Calculated properties

[DD-RSH-CAM] CH2BN in Pmm2: calculated E_gap = 7.7 eV
[r2SCAN] monoclinic Mo₄Al₃Ge₅ in Pm: calculated E_gap = 0.0 eV